Simulation summary

Formula & Space group & Functional & Result \\
\hline
Ba-Sr-Ag-Ga compound BaSrAg$_2$Ga$_2$ & P$\bar{3}$m1, #164 & DFT-LDA & electronic density of states near the Fermi level (within about 0.2 eV) 0.829 states/eV per atom \\
Ti-Pt-Cu compound TiPtCu & P$\bar{6}$m2, #187 & DFT-LDA & electronic density of states near the Fermi level (within about 0.2 eV) 0.988 states/eV per atom; ⟨v$_F$⟩ 3.995 10⁵ m/s \\